compound; symmetry; system; theory; result
Ni4GeSi3; R3; -; PBE; density of electronic states g(E) within roughly 0.2 eV on either side of the Fermi level 0.369 states/eV per atom
InTe (indium monotelluride); -; 2D sheet, uniaxial strain ε_yy = +0.5%, y in-plane and ⊥ shortest lattice vector; PBE; ionisation energy 5.41 eV
GeSe2Sn; Cm, No. 8; -; PBEsol; average volume per atom 24.0 Å3/atom
alpha-CsPbI3; Pm-3m; -; PBEsol; "Hill-averaged Poisson ratio 0.313; polycrystalline P-wave velocity 2.365 km/s; S-wave velocity of the polycrystalline material 1.234 km/s; Debye characteristic temperature from elastic data 112.2 K"
CaSrFeBiO6; F-43m; at 4 GPa; optB86b-vdW; "density of electronic states g(E) within roughly 0.2 eV on either side of the Fermi level 0.381 states/eV per atom; spin polarisation near the Fermi level -81.06 %; maximum spin magnetic moment on a single atom 2.342 μ_B"
Ag3Hf; Pm-3m, No. 221; -; PET-OMat-S (machine-learned potential); "Voigt–Reuss–Hill shear modulus 17.00 GPa; aggregate Young's modulus Y (VRH) 48.32 GPa; elastic stiffness constant C11 110.6 GPa; elastic stiffness constant C12 98.06 GPa; elastic stiffness constant C44 32.27 GPa; Hill-averaged Poisson ratio 0.421"
Ga3AlSb4; Cm; -; MACE-MPA-0 (machine-learned potential); average volume per atom 29.8 Å3/atom
Ge3SiSn4; P3m1, No. 156; under biaxial strain of +3% in the (0001) plane; HSEsol; calculated E_gap 0.00 eV
GeSi3Ti4; Pmmm, No. 47; (010) in-plane biaxial strain of +2%, no out-of-plane cell relaxation; PBEsol; "density of electronic states g(E) within roughly 0.4 eV on either side of the Fermi level 0.622 states/eV per atom; average in-plane stress (σ_xx + σ_yy)/2 (tensile > 0) 6.459 GPa"
C3Ge5; Cm, No. 8; -; PBEsol; "a-axis length 10.92 Å; b 3.364 Å; unit cell dimension c 6.320 Å; ρ 5.760 g/cm3; average nearest-neighbour interatomic distance 1.902 Å; β (conventional cell) 97.38 deg"
LaNbSi2; Pmn2_1, No. 31; -; PBE; D(E_F) 0.345 states/eV per atom
GeH2Mg2O5; Imm2, No. 44; under +1.5% shear between [010] and [001]; PBE0@PBE; calculated E_gap 6.33 eV